| Crystal | System | Method | Energy relative to the unstrained cell [meV/atom] | Mean in-plane stress, positive in tension [N/m] |
|---|---|---|---|---|
| La2GeBr2 | sheet, +0.8% biaxial strain in its plane | PBEsol | 0.890 | 0.587 |